First-principles data

an O vacancy near the interface of amorphous Al2O3 on amorphous InGa3Zn2O8, 0.3 Å into the amorphous InGa3Zn2O8 from interface 1 by hybrid DFT (HSE06) (remark: one site in one model; one charge is only metastable; the glass itself may hold the carrier; includes a wider rearrangement of the stack; a lower structure may be missing; this method missed its lab check) -> transition level above valence band of amorphous InGa3Zn2O8 (+2/+1) 3.70 eV, transition level above valence band of amorphous InGa3Zn2O8 (+2/0) 2.92 eV